Task: estimate the r2SCAN+rVV10 result for SiMe3Cl adsorbed on Si(111), with one CH3 on each top Si atom (coverage 0.87 per nm², intact).
Answer: adsorption-induced deformation energy of the surface 0.00 eV, deformation energy of the adsorbate 0.00 eV, adsorbate-slab interaction energy, excluding deformation energies -0.30 eV and adsorption energy contribution from nonlocal vdW correlation -0.22 eV

Task: estimate the r2SCAN+rVV10 result for SiMe2Cl2 adsorbed on hydroxylated monoclinic HfO2(-111), with 2.3 terminal OH and 2.3 bridging OH per nm² (coverage 0.76 per nm², intact) (remark: partly dissociated, with a bond stretched by over 18%; at best metastable, as a reacted form is lower in r2SCAN+rVV10).
Answer: adsorption-induced deformation energy of the surface 1.29 eV, deformation energy of the adsorbate 3.09 eV, adsorbate-slab interaction energy, excluding deformation energies -5.58 eV and adsorption energy contribution from nonlocal vdW correlation -0.48 eV

Q: What does r2SCAN+rVV10 give for InMe3 adsorbed on Si0.5Ge0.5(100)-(2×1), with one Cl on each dimer atom (coverage 0.82 per nm², intact) (remark: partly dissociated, with a bond stretched by over 18%; one random arrangement of the alloy; at best metastable, as a reacted form is lower in r2SCAN+rVV10; a bond of the surface opens)?
A: The adsorption-induced deformation energy of the surface is 1.98 eV, the deformation energy of the adsorbate is 2.25 eV, the adsorbate-slab interaction energy, excluding deformation energies is -4.80 eV and the adsorption energy contribution from nonlocal vdW correlation is -0.45 eV.

Q: What does r2SCAN+rVV10 give for InMe3 adsorbed on α-cristobalite SiO2(101) with 4.9 Si-CH3 per nm² (coverage 0.61 per nm², intact)?
A: The adsorption-induced deformation energy of the surface is 0.04 eV, the deformation energy of the adsorbate is 0.02 eV, the adsorbate-slab interaction energy, excluding deformation energies is -0.56 eV and the adsorption energy contribution from nonlocal vdW correlation is -0.34 eV.

Task: estimate the r2SCAN+rVV10 result for butanal adsorbed on hydroxylated α-Al2O3(0001), with 15.3 bridging OH per nm² (coverage 0.73 per nm², intact).
Answer: adsorption-induced deformation energy of the surface 0.07 eV, deformation energy of the adsorbate 0.01 eV, adsorbate-slab interaction energy, excluding deformation energies -0.80 eV and adsorption energy contribution from nonlocal vdW correlation -0.32 eV

Q: What does r2SCAN+rVV10 give for NF3 adsorbed on bare Ir(111) (coverage 0.98 per nm², intact) (remark: at best metastable, as a reacted form is lower in r2SCAN+rVV10)?
A: The adsorption-induced deformation energy of the surface is 0.16 eV, the deformation energy of the adsorbate is 0.02 eV, the adsorbate-slab interaction energy, excluding deformation energies is -0.67 eV, the adsorption energy contribution from nonlocal vdW correlation is -0.30 eV, the ΔZPVE upon adsorption is 0.01 eV and the highest harmonic ν̃ of the adsorbate is 767 cm⁻¹.

Q: What does r2SCAN+rVV10 give for β-Si3N4(0001) with 6.0 F and 6.0 NH per nm² and adsorbed AsH3 (coverage 0.67 per nm², intact)?
A: The adsorption-induced deformation energy of the surface is 0.01 eV, the deformation energy of the adsorbate is 0.00 eV, the adsorbate-slab interaction energy, excluding deformation energies is -0.29 eV, the adsorption energy contribution from nonlocal vdW correlation is -0.16 eV, the ΔZPVE upon adsorption is 0.03 eV and the highest harmonic ν̃ of the adsorbate is 2216 cm⁻¹.